First-principles data

Q: What does LDA give for tetragonal NaCsCl2 in P4/mmm (remark: doubtful: the cell and its end members may not have kept one structure)?
A: The energy of mixing from NaCl and CsCl in the Fm-3m structure is 173.2 meV/atom.